DFT results

| formula | symmetry | theory | remark | result |
|---|---|---|---|---|
| Hf | Im-3m | DFT (r2SCAN) | - | shortest Hf–Hf distance 3.06 Å |
| CoSm2BaO5 | Immm | r2SCAN+U | 4f levels left out; 4f moments left out | pressure derivative of the band gap -31.6 meV/GPa; computed band-gap deformation potential dE_g/d ln V 4.28 eV; computed V(∂Eg^dir/∂V) 4.28 eV; volume scaling exponent of the magnetic moment 0.05; K 136 GPa |